DFT results

## AgAlTe2 [Pm], Cd substituting for Ag (site 2 of 4), 1 in 8
r2SCAN meta-GGA results
remark: doubtful: it includes the strain energy of another functional's geometry
substitution energy E_sub: -0.59 eV

## CsCl-type cobalt monoaluminide, tin dopant on an aluminum site (Sn_Al), 1 in 16
MACE-MPA-0 (machine-learned potential) results
substitution energy E_sub: 1.83 eV

## orthorhombic NaIO2F2 [Cmcm, No. 63], cadmium dopant on a sodium site (Cd_Na), 1 in 4
SevenNet-0 (machine-learned potential) results
substitution energy E_sub: 1.47 eV

## orthorhombic ordered Si0.5Sn0.5 [Pmma, No. 51], antimony dopant on a tin site (Sb_Sn), 1 in 16
RPBE results
remark: doubtful: it includes the strain energy of another functional's geometry
substitution energy E_sub: 0.38 eV

## triclinic ReMoS4 [P-1, No. 2], selenium dopant on a sulfur site (Se_S) (site 3 of 4), 1 in 16
SCAN results
remark: doubtful: it includes the strain energy of another functional's geometry
substitution energy E_sub: 0.28 eV

## monoclinic Ta4ZrC5 [C2/m, No. 12], molybdenum dopant on a tantalum site (Mo_Ta) (site 2 of 2), 1 in 12
optB86b-vdW results
remark: doubtful: it includes the strain energy of another functional's geometry
substitution energy E_sub: 1.48 eV

## rock-salt SnP [Fm-3m], Al substituting for Sn, 1 in 16
r2SCAN+D3(BJ)-ATM+SOC results
remark: doubtful: it includes the strain energy of another functional's geometry
substitution energy E_sub: -0.50 eV

## trigonal TiZrHfN3 [P3m1, No. 156], fluorine dopant on a nitrogen site (F_N) (next to 3 Hf and 3 Zr), 1 in 12
r2SCAN meta-GGA results
remark: doubtful: it includes the strain energy of another functional's geometry
substitution energy E_sub: 1.13 eV

## tetragonal lanthanum copper oxyselenide [P4/nmm, No. 129], zirconium dopant on a lanthanum site (Zr_La), 1 in 8
DFT (PBEsol) results
substitution energy E_sub: 2.21 eV

## rhombohedral SnPbSc2O6 [R3, No. 146], titanium dopant on a scandium site (Ti_Sc) (site 1 of 2), 1 in 6
DFT (PBEsol) results
substitution energy E_sub: 1.49 eV

## hexagonal Nb4ZrHf3N8 [P-6m2, No. 187], boron dopant on a nitrogen site (B_N) (next to 3 Hf and 3 Nb), 1 in 16
DFT (PBEsol) results
substitution energy E_sub: 2.16 eV

## tetragonal NbSiAs [P4/nmm, No. 129], vanadium dopant on a niobium site, 1 in 8
PET-OMat-S (machine-learned potential) results
substitution energy E_sub: 0.64 eV

## cubic AuIrTi6 [Pm-3, No. 200], cadmium dopant on a gold site (Cd_Au), 1 in 4
DFT-LDA results
remark: doubtful: it includes the strain energy of another functional's geometry
substitution energy E_sub: 1.63 eV

## monoclinic BaSi6N8O [Cm, No. 8], gallium dopant on a silicon site (Ga_Si) (next to 3 N and 1 O), 1 in 12
DFT-LDA results
remark: doubtful: it includes the strain energy of another functional's geometry
substitution energy E_sub: 4.36 eV

## trigonal NbTaHfC3 [P-3m1, No. 164], zirconium dopant on a hafnium site (Zr_Hf), 1 in 6
DFT (PBE) results
substitution energy E_sub: 0.23 eV

## C [Fd-3m], Si substituting for C, 1 in 54
DFT-LDA results
remark: doubtful: it includes the strain energy of another functional's geometry
substitution energy E_sub: 4.46 eV